{"compound": "a-InGaZnO4 obtained at a quenching rate of 270 K ps⁻¹", "system": "O atom (bonded to 1 In, 1 Ga and 1 Zn; 3.26 Å from the defect) at an O vacancy (charge 0; the missing O was bonded to 2 In and 1 Zn; nearest metals Zn at 1.7 Å, In at 1.9 Å, In at 2.4 Å, Zn at 2.9 Å and Zn at 3.1 Å)", "method": "r2SCAN", "remark": "not checked against measurements; a learned potential made the glass; with the core hole its sign may differ", "initial-state O 1s binding-energy shift (relative to its element's mean in the defect-free film) [eV]": 0.22, "initial-state O 1s binding-energy shift (relative to the same atom without the defect) [eV]": 0.06}